DFT results

Formula, Space group, Case, Method, Remark, Result
a-In–Ga–Zn–O with cation ratio In:Ga:Zn = 5:1:6, -, "In atom (with a share of the trapped electrons; neighbours O at 2.11, 2.12 and 2.20 Å; nearest metal Zn at 3.06 Å; 1.71 Å from the defect) at an O vacancy with one H 2.7 Å away (charge -1; as H on metal; the missing O was bonded to 2 In and 2 Zn; the metals nearest to the vacant site are In at 1.7 Å, Zn at 1.9 Å, In at 2.0 Å, Zn at 2.7 Å and Ga at 3.6 Å)", DFT-r2SCAN, "a learned potential made the glass; it may ionize in a larger cell; metals trap two of the electrons, and in HSE06 such forms are almost never as stable as charge +1", increase in s-electron count within the atomic sphere relative to the same atom without the defect 0.15
Rh(111) with no preadsorbed species, -, "band of the antisymmetric C-H stretch of CH2 bonded to C and Zn (mixed with the antisymmetric C-H stretch of CH3 bonded to C; one mode per cell) at the reacting site after the step ZnEt2 → ZnEt* + Et*, simulation cell of 1.0 nm²", r2SCAN+rVV10, the product may have lower forms, mean bond distance of the stretching bonds 1.095 Å; longitudinal Cartesian force constant between the bonded atoms 29.6 eV/Å²; contribution of the assigned motion to the band 73 %
a-In–Ga–Zn–O with cation ratio In:Ga:Zn = 2:1:2, -, "O atom (bonded to 2 In, 1 Ga and 1 Zn; 2.82 Å from the defect) at an O vacancy (charge 0; the missing O was bonded to 2 In, 1 Ga and 1 Zn; nearest metals Zn at 1.5 Å, Ga at 1.6 Å, In at 2.7 Å, In at 2.7 Å and Zn at 3.2 Å)", DFT-r2SCAN, such values missed their lab check; a learned potential made the glass, ¹⁷O quadrupolar coupling constant C_Q -2.52 MHz; asymmetry parameter η of the electric field gradient tensor 0.68
zinc-blende AlAs, F-43m, "Al on As's site, net spin 2 μB at charge +2 and 3 μB at charge +1", HISS, one charge is never the lowest (negative U); this method missed its lab check, ε(+2/+1) − Ev 0.20 eV; Ec − ε(+2/+1) 2.18 eV
Ge dangling bond (backed by three O) with added OH near the interface of GeO2 on Ge(001), -, "within non-crystalline GeO2, 3.6 Å from interface no. 2", DFT-r2SCAN, one site in one model; this method missed its lab check, "O-H bond distance, charge state 0 0.972 Å; harmonic O-H stretching-mode wavenumber (q = 0) 3574 cm^-1; O-H stretch wavenumber with anharmonic correction, charge 0 3338 cm^-1; harmonic O-D stretching-mode wavenumber in the 0 charge state 2602 cm^-1; ν_anh(O-D), charge 0 2477 cm^-1"
excess chlorine atom in a-Al60Ti40, -, "in one cell, at the most stable site, with nearby atoms Ti 2.31, Ti 2.36, Ti 2.40, Ti 2.43, Al 2.57 Å away, without zero-point energy", PBEsol on rescaled r2SCAN geometries, "not checked against measurements; the glass itself settled at a site, which makes this unsure; a most stable site has a host atom moved to another place, and a lower one may have been missed; a learned potential made the glass", "E_sol (most stable site, per atom, vs. Cl2 gas) -1.13 eV"
ordered Hf0.5Zr0.5O2, "Pc, monoclinic", "Ag_Hf center, total magnetization (μB): 2 for q = +1, 1 for q = 0, metastable minimum for q = 0", DFT-r2SCAN, the same atoms are lower as another defect; the spin is unsure; one charge would lose its carrier to a band, configuration coordinate displacement ΔQ for the +1/0 transition 2.41 amu^½ Å; maximum displacement of any atom between the q = +1 and q = 0 geometries 0.14 Å
the intermediate in the aqueous cleavage of the Hf-N bond of HfF3-NH2 (a cluster model of the oxidised surface of a nitride of Hf) by HF with H3O⁺, -, "3 further explicit waters, etchant at 1 mol/L, its parts already together, a path on which the metal first binds the new group; at this point: with the bond whole and a new group other than water on the metal", ωB97M-V/SMD//B3LYP-D4, -, Hf(central)–N(leaving) Wiberg index 0.37; central Hf atomic charge (IAO) 1.91 e; IAO partial charge of the leaving nitrogen atom -0.81 e; Wiberg bond order (WBO) of the new hafnium–oxygen bond 0.39